formula & symmetry & case & method & remark & result \\
\hline
B$_4$PAs$_2$Sb & Cm & (010) face, 3.4 Å thick & HISS+SOC & - & ionization potential (IP) 6.13 eV \\
NbTi$_2$Si$_3$C$_6$ & P3m1 & neutral vacant Nb site, cell size N$_{atoms}$ = 48 & r²SCAN+SOC & - & N(E) within ~0.4 eV of E$_F$ 0.130 states/eV per atom \\
Rb2LiDyBr6 & P4/mmm & - & DFT-PBEsol & - & a 7.640 Å; cell length c 5.527 Å; D$_{calc}$ 4.220 g/cm³; nearest-neighbor distance averaged over all atoms 2.931 Å; mean nearest-neighbour (NN) distance of rubidium for a coordination number of 12 3.850 Å \\
Au-Al compound Au$_2$Al & I4$_1$/amd & (001) face, 17.1 Å thick & DFT (LDA) & - & WF 4.58 eV \\
ScCuGe (scandium copper germanide) & P31m & Al substitutional on Ge (next to 3 Cu and 6 Sc), site fraction 1/9 & HSE12s & - & N(E) within ~0.4 eV of E$_F$ 0.203 states/eV per atom \\
In$_2$Al$_2$N$_3$Sb & Pm & O substitutional on N (site 3 of 6), site fraction 1/12 & DFT-PBEsol & - & N(E) within ~0.4 eV of E$_F$ 0.146 states/eV per atom \\
Ba$_2$CuAg$_3$O$_4$ (barium copper silver oxide) & C2/m & - & DFT (r2SCAN) & - & hole effective mass m$_h$* harmonically averaged over directions 0.844 mₑ; excess enthalpy over a mechanical mixture of I41/amd BaAg$_2$O$_2$ and I41/amd BaCu$_2$O$_2$ -3.078 meV per atom \\
PbSe2 & I4/mcm & (100) surface, 6.4 Å film & WC & - & WF 4.94 eV \\
BaHfAs$_2$O$_8$ & P-3 & - & DFT-PBEsol & - & bulk modulus B$_0$ 33 GPa \\
BiRu$_3$O$_6$ (bismuth ruthenium oxide) & R3 & neutral vacant O site (4-fold site), 30-atom cell, chemical potentials of the pure elements & r²SCAN+D3(BJ) & - & defect formation enthalpy ΔH$_f$ 2.67 eV \\
ordered AuBr$_{0.5}$I$_{0.5}$ & Cmme & Co substitutional on Au (6-fold site), site fraction 1/16 & SevenNet-l3i5+D3(BJ) (machine-learned potential) & - & energy of substitution 0.69 eV \\
In8SiGe3O4 & C2 & - & optB88-vdW & doubtful: it includes the strain energy of another functional's geometry & E$_f$ -0.52 eV/atom \\
MoNiB2 & Pnma & (001) surface, 13.4 Å film & r²SCAN-L & doubtful: it includes the strain energy of another functional's geometry & E$_{surf}$ 2.05 J m⁻² \\
Ag-Cu compound Ag$_3$Cu$_7$ & Pmmm & (110) face, 8.1 Å thick & hybrid DFT (HSE06) & - & calculated bandgap 0.00 eV \\
ordered Sn$_{0.375}$Ge$_{0.5625}$Si$_{0.0625}$ & Cm & neutral vacant Sn site (site 1 of 6), cell size N$_{atoms}$ = 32 & hybrid DFT (HSE06) & - & N(E) within ~0.4 eV of E$_F$ 0.163 states/eV per atom \\
Mg-Mo-Pt compound MgMoPt$_6$ & P4/mmm & - & SCAN & - & N(E) within ~0.4 eV of E$_F$ 0.655 states/eV per atom \\